Computed values

At the DFT-PBEsol level, monoclinic ordered BaCaZnAs₀.₅P₀.₅Bi (Cm) (at a pressure of 4.5 GPa) shows an average volume per atom of 26.1 Å^3/atom. According to DFT-r2SCAN, SrMg2Bi2O8 (R-3) has an average volume per atom of 13.9 Å^3/atom. According to DFT-PBEsol, monoclinic Hg₂PdK₂Cl₈ (C2/m) has an average volume per atom of 26.3 Å^3/atom. At the DFT-r2SCAN level, NbW (I41/amd) shows an average volume per atom of 16.8 Å^3/atom.